Calculated properties

transition state for the gas-phase protolysis reaction RuHCl3 + H2 → RuH2Cl2 + HCl, on the singlet surface / ωB97X-D3(BJ) / Ru-Cl distance (breaking bond) 2.40 Å / Ru-Cl Mayer bond order (breaking bond) 0.70 / H-H distance (breaking bond) 1.92 Å / H-H Mayer bond order (breaking bond) 0.00 / Ru-H distance (forming bond) 1.60 Å / Ru-H Mayer bond order (forming bond) 0.58